Simulation summary

Gd2YH3O3 (space group Imm2)
functional: r2SCAN
volume per atom: 12.7 Å³ per atom

ZnNi2SeO6 (space group Cm, monoclinic)
functional: r2SCAN+U
E_form: -1.09 eV/atom

Al3Ge10P3 (space group Pmm2)
functional: r2SCAN+rVV10
crystal density: 4.28 g cm⁻³
E_compound − E_competing phases: 51 meV atom⁻¹
cohesive energy per atom: 4.13 eV/atom

Sc6O5 (space group C2/m, monoclinic)
functional: r2SCAN
relative width of the superconducting gap distribution on the Fermi surface (r2SCAN functional): 29 %
intrinsic coherence length ξ0 from r²SCAN: 27 nm
London magnetic penetration depth of the defect-free crystal: 83 nm
r2SCAN-calculated λ × mean-squared phonon energy: 740 meV²
logarithmic moment ω_log of the Eliashberg spectral function at the r2SCAN level: 26.5 meV

ordered Cs14Hg0.5Zn3.5P7 (space group R-3, rhombohedral)
functional: Boltzmann equation in r2SCAN
mean fractional phonon linewidth at T = 300 K from r²SCAN Boltzmann transport calculations: 10.34 %

layered LiNbO2, temperature: 300
functional: r2SCAN
lattice thermal conductivity along [001] at 300 K obtained by solving the BTE with r2SCAN force constants: 5.29 W m⁻¹ K⁻¹

CdZnGa3As3S2 (space group Cmc21, orthorhombic)
functional: r2SCAN
shear modulus of elasticity: 36 GPa
Young modulus: 92 GPa

GaGe2As (space group R3m, rhombohedral)
functional: r2SCAN
shear modulus of elasticity: 51 GPa
Young modulus: 123 GPa

Tl2Sn2S3 (space group C2/c, monoclinic), (1 0 0) slab
functional: r2SCAN+rVV10
γ_surf: 0.39 J m⁻²

Cs6Sr2Si2S8IBr (space group P21)
functional: r2SCAN
volume per atom: 34.9 Å³ per atom

SmPd4Au4 (space group I4/mmm, tetragonal)
functional: r2SCAN
volume per atom: 17.3 Å³ per atom

YTiTaO6 (space group P-3)
functional: r2SCANh
computed minimum direct energy gap: 4.87 eV
computed E_gap with SO coupling: 4.83 eV
crystal density: 6.18 g cm⁻³
E_compound − E_competing phases: 33 meV atom⁻¹

ReTcSe2S2 (space group P-1, triclinic), (0 1 -1) slab
functional: r2SCAN+rVV10
γ_surf: 0.63 J m⁻²

PbBi3 (space group C2/m, monoclinic)
functional: r2SCAN+rVV10
bulk modulus B: 32 GPa

SrAgInP2 (space group P3m1, trigonal)
functional: HSE06
computed Eg: 0.00 eV

Li4Pd2GeTe (space group P-4m2, tetragonal), (1 1 2) slab
functional: r2SCAN+rVV10
workfunction: 3.93 eV